Computed values

formula  functional  valence offset (film less substrate) [eV]  conduction offset (film less substrate) [eV]
film of YOF (0001) on SrCN2 (11-20)  r2SCAN+rVV10 with HSE06 band edges  -2.06  0.192
film of Y3Al5O12 (110) on AlSb (110)  r2SCAN+rVV10 with HSE06 band edges  -3.82  0.870
film of ZnTe (100) on cubic GeTe (100), lattice match 2  r2SCAN+rVV10 with HSE06 band edges  -0.534  1.22
film of FeSi (110) on HfS3 (001)  r2SCAN+rVV10 with HSE06 band edges  0.982  0.499
film of Te (10-10) on tetragonal ZrO2 (001)  r2SCAN+rVV10 with HSE06 band edges  3.67  -1.62
film of Bi2Se3 (0001) on monoclinic BiVO4 (010)  r2SCAN+rVV10 with HSE06 band edges  1.62  -1.30
film of MgO (100) on cubic CdS (100)  r2SCAN+rVV10 with HSE06 band edges  -0.711  3.87
Fm-3m SrCl2(111) on P-3m1 HfS2(0001)  r2SCAN+rVV10 with HSE06 band edges  -1.45  3.35